r2SCAN+rVV10//rev-vdW-DF2 run on conversion of the ethyl ligand to ethylidene, Ru(C2H5)Cp(CO)2* → Ru(CH3CH)Cp(CO)2* + H*, on Ru(10-15) bearing 4.1 C2H5 per nm², surface cell area 1.69 nm² (remark: the same calculation in rev-vdW-DF2 missed its lab check on clean surfaces' barriers; it binds differently on the clean surface) finished: ETS(covered) − ETS(clean), both relative to the gas phase = 0.85 eV
RPBE//rev-vdW-DF2 run on surface reaction CCO(ads) → CO(ads) + C(ads) on oxygen-covered Mo(321) (18.9 O atoms/nm²), surface cell area 1.11 nm² (remark: the layer has a lower arrangement that the search missed; the surface itself rearranges; counts from the reactant's rearranged layer; may include a further rebuilding of the surface) finished: ETS(covered) − ETS(clean), both relative to the gas phase = 4.66 eV
r2SCAN+rVV10//rev-vdW-DF2 run on the reaction Cu(dmap)2* → Cu(CH3N(CH3)CH2C(CH3)O)(dmap)* + H* on Al-terminated θ-CuAl2(001) precovered with 2.7 CH3CH(CH2)CH3 per nm², 1.83 nm² cell, dmap: 1-dimethylamino-2-propoxide (remark: the same calculation in rev-vdW-DF2 missed its lab check on clean surfaces' barriers; the surface itself rearranges; the search may have missed a lower arrangement of the layer; it binds differently on the clean surface) finished: ETS(covered) − ETS(clean), both relative to the gas phase = 0.22 eV
optB88-vdW//rev-vdW-DF2 run on reaction H2* + Cl* → HCl* + H* on Si-terminated tetragonal MoSi2(112) precovered with 8.1 Cl per nm², surface cell area 1.24 nm² (remark: the same calculation in rev-vdW-DF2 missed its lab check on clean surfaces' barriers; the layer has a lower arrangement that the search missed; the surface itself rearranges; the layer rearranges into a lower form than its reference; may include a further rebuilding of the surface) finished: ETS(covered) − ETS(clean), both relative to the gas phase = 1.35 eV
optB88-vdW//rev-vdW-DF2 run on elementary step Si2H6* → SiH3SiH2* + H* on the Si termination of Mo3Si(110) at 17.0 nm⁻² O precoverage, surface cell area 1.35 nm² (remark: the same calculation in rev-vdW-DF2 missed its lab check on clean surfaces' barriers; the layer has a lower arrangement that the search missed; the barrier may be too high, as the path starts above the reactants' lowest state; the surface itself rearranges; counts from the reactant's rearranged layer; the top may be too high, as its layer is in a higher form than the reactant's; the search may have missed a lower arrangement of the layer; may include a further rebuilding of the surface; it binds differently on the clean surface) finished: ETS(covered) − ETS(clean), both relative to the gas phase = 4.93 eV
r2SCAN+rVV10//rev-vdW-DF2 run on elementary step SiH3Cl* → SiH2Cl* + H* on the Si-terminated (10-12) surface of NbSi2 at a preadsorbed Si coverage of 13.7 nm⁻², surface cell area 1.53 nm² (remark: the same calculation in rev-vdW-DF2 missed its lab check on clean surfaces' barriers; the layer has a lower arrangement that the search missed; it binds differently on the clean surface) finished: ETS(covered) − ETS(clean), both relative to the gas phase = 1.11 eV
RPBE//rev-vdW-DF2 run on reaction Ru(acac)2(CO)2* → Ru(acac)2(CO)* + CO* on Al-terminated RuAl(100) precovered with 14.9 Al per nm², 1.61 nm² cell, acac: acetylacetonate (remark: the layer is metastable; the clean surface was searched harder than the layer; it binds differently on the clean surface) finished: ETS(covered) − ETS(clean), both relative to the gas phase = 1.09 eV
RPBE//rev-vdW-DF2 run on Ni(CO)4* ⟶ Ni(CO)3* + CO* on Ni/Si-terminated NiSi(111) with a N(CH3)2 areal density of 2.6 per nm², surface cell area 1.16 nm² (remark: the layer rearranges into a higher form than its reference, and a lower one may exist; it binds differently on the clean surface; the clean surface's value is doubtful) finished: ETS(covered) − ETS(clean), both relative to the gas phase = 1.40 eV
optB88-vdW//rev-vdW-DF2 run on reaction Rh(C2H4)2(acac)* → Rh(C2H4)(acac)* + C2H4* on Rh(211) precovered with 5.6 CH3 per nm², 1.78 nm² cell, acac: acetylacetonate (remark: the same calculation in rev-vdW-DF2 missed its lab check on clean surfaces' barriers; DFT didn't follow the whole path; it binds differently on the clean surface) finished: ETS(covered) − ETS(clean), both relative to the gas phase = 1.71 eV
RPBE//rev-vdW-DF2 run on elementary step SiH3N(CH3)2* → SiH2N(CH3)2* + H* on the Si termination of CoSi2(111) at 9.0 nm⁻² Cl precoverage, surface cell area 1.12 nm² (remark: the surface itself rearranges; the layer rearranges into a higher form than its reference, and a lower one may exist; may include a further rebuilding of the surface; the clean surface was searched harder than the layer; it binds differently on the clean surface; the clean surface's value is doubtful) finished: ETS(covered) − ETS(clean), both relative to the gas phase = 1.52 eV
r2SCAN+rVV10//rev-vdW-DF2 run on Co(CO)3(NO)* ⟶ Co(CO)3* + NO* on Al/Co-terminated CoAl(110) with a C2H5 areal density of 3.3 per nm², surface cell area 0.91 nm² (remark: the same calculation in rev-vdW-DF2 missed its lab check on clean surfaces' barriers; the barrier may be too high, as the path starts above the reactants' lowest state; the energy of spin polarization is rev-vdW-DF2's; the program warned about an electronic state; the slab's lower magnetic state isn't used; the clean surface's value is doubtful) finished: ETS(covered) − ETS(clean), both relative to the gas phase = 0.55 eV
optB88-vdW//rev-vdW-DF2 run on the reaction CH3CHCH2* → CH2CHCH2* + H* on Ir(211) precovered with 7.3 CO per nm², 1.09 nm² cell (remark: the same calculation in rev-vdW-DF2 missed its lab check on clean surfaces' barriers; the layer has a lower arrangement that the search missed; the barrier may be too high, as the path starts above the reactants' lowest state; the layer rearranges into a higher form than its reference, and a lower one may exist) finished: ETS(covered) − ETS(clean), both relative to the gas phase = 0.71 eV
optB88-vdW//rev-vdW-DF2 run on reaction TiI4* → TiI3* + I* on Al-terminated γ-TiAl(110) precovered with 17.5 Al per nm², surface cell area 1.37 nm² (remark: the same calculation in rev-vdW-DF2 missed its lab check on clean surfaces' barriers; it binds differently on the clean surface; DFT didn't follow the whole path; the clean surface's value is doubtful) finished: ETS(covered) − ETS(clean), both relative to the gas phase = -1.05 eV
r2SCAN+rVV10//rev-vdW-DF2 run on the reaction SiH2I2* → SiH2I* + I* on Ni-terminated δ-Ni2Si(100) (axes b < a < c) precovered with 13.4 Si per nm², 1.05 nm² cell (remark: the same calculation in rev-vdW-DF2 missed its lab check on clean surfaces' barriers; the surface itself rearranges; the saddle is mainly another motion than the bond's breaking; it binds differently on the clean surface) finished: ETS(covered) − ETS(clean), both relative to the gas phase = 2.11 eV
r2SCAN+rVV10//rev-vdW-DF2 run on reaction SiH3CH3* → CH3* + SiH3* on Si-terminated PtSi(011) (axes b < a < c) precovered with 15.8 Si per nm², surface cell area 1.58 nm² (remark: the same calculation in rev-vdW-DF2 missed its lab check on clean surfaces' barriers; the search may have missed a lower arrangement of the layer; it binds differently on the clean surface) finished: ETS(covered) − ETS(clean), both relative to the gas phase = 0.73 eV
optB88-vdW//rev-vdW-DF2 run on the reaction SiH2Cl2* → SiHCl2* + H* on Co/Si-terminated CoSi(100) precovered with 1.3 iPr-amd per nm², 1.56 nm² cell, iPr-amd: N,N'-diisopropylacetamidinate (remark: the same calculation in rev-vdW-DF2 missed its lab check on clean surfaces' barriers; the clean surface's value is doubtful; the clean surface's cell may differ in width) finished: ETS(covered) − ETS(clean), both relative to the gas phase = -0.22 eV
r2SCAN+rVV10//rev-vdW-DF2 run on reaction Al(CH3)2Cl* → Al(CH3)Cl* + CH3* on Al/Sc-terminated Al3Sc(111) precovered with 2.5 Me-amd per nm², 2.03 nm² cell, Me-amd: N,N'-dimethylacetamidinate (remark: the same calculation in rev-vdW-DF2 missed its lab check on clean surfaces' barriers; the layer rearranges into a higher form than its reference, and a lower one may exist; it binds differently on the clean surface; the clean surface's cell may differ in width) finished: ETS(covered) − ETS(clean), both relative to the gas phase = 0.46 eV
RPBE//rev-vdW-DF2 run on elementary step SiCl4* → SiCl3* + Cl* on the Si termination of TaSi2(10-12) at 15.7 nm⁻² F precoverage, surface cell area 1.53 nm² (remark: the layer has a lower arrangement that the search missed; the barrier may be far too high, as the path may not begin at the reactant's lowest pose; the surface itself rearranges; counts from the reactant's rearranged layer; the top may be too high, as its layer is in a higher form than the reactant's; the search may have missed a lower arrangement of the layer; may include a further rebuilding of the surface; it binds differently on the clean surface) finished: ETS(covered) − ETS(clean), both relative to the gas phase = 2.18 eV
RPBE//rev-vdW-DF2 run on reaction Ti(N(CH3)2)2Cl2* → Ti(CH3NCH2)(N(CH3)2)Cl2* + H* on Al-terminated Al3Ti(110) precovered with 8.6 Cl per nm², surface cell area 1.4 nm² (remark: the surface itself rearranges; may include a further rebuilding of the surface; the layer is metastable; it binds differently on the clean surface) finished: ETS(covered) − ETS(clean), both relative to the gas phase = 0.40 eV
RPBE//rev-vdW-DF2 run on the reaction SiH2Cl2* → SiH2Cl* + Cl* on Si-terminated IrSi(011) (axes b < a < c) precovered with 5.1 F per nm², 1.57 nm² cell (remark: only an estimate, as no saddle converged; the clean surface's value is doubtful; it binds differently on the clean surface) finished: ETS(covered) − ETS(clean), both relative to the gas phase = 1.05 eV
optB88-vdW//rev-vdW-DF2 run on step SiH3Cl* → SiH2Cl* + H* on O-precovered CsCl-type RuSi(110) (Ru/Si termination, 13.4 O nm⁻²), surface cell area 0.97 nm² (remark: the same calculation in rev-vdW-DF2 missed its lab check on clean surfaces' barriers; the layer has a lower arrangement that the search missed; the surface itself rearranges; counts from the reactant's rearranged layer; may include a further rebuilding of the surface; it binds differently on the clean surface) finished: ETS(covered) − ETS(clean), both relative to the gas phase = 2.40 eV
rev-vdW-DF2 run on reaction C2H5* → C2H4* + H* on Al-terminated Al3Ta(110) precovered with 4.3 C2H5 per nm², surface cell area 1.4 nm² (remark: this method missed its lab check on clean surfaces' barriers; it binds differently on the clean surface) finished: ETS(covered) − ETS(clean), both relative to the gas phase = 0.25 eV
RPBE//rev-vdW-DF2 run on reaction AlH(CH3)2* → AlH(CH3)* + CH3* on Al/Ni-terminated NiAl(110) precovered with 2.4 dmap per nm², 1.64 nm² cell, dmap: 1-dimethylamino-2-propoxide (remark: the layer has a lower arrangement that the search missed; it binds differently on the clean surface; the clean surface's cell may differ in width) finished: ETS(covered) − ETS(clean), both relative to the gas phase = 0.28 eV
RPBE//rev-vdW-DF2 run on WBr5* → WBr4* + Br* on the Si-terminated tetragonal WSi2(112) surface with 4.8 CH3/nm² preadsorbed, surface cell area 1.24 nm² (remark: the surface itself rearranges; the layer rearranges into a higher form than its reference, and a lower one may exist) finished: ETS(covered) − ETS(clean), both relative to the gas phase = 4.56 eV